Simulation summary

C₁₄H₁₄N₄O₆ (P1̄, triclinic) by r²SCAN+rVV10 → average electron effective mass 2.60 m₀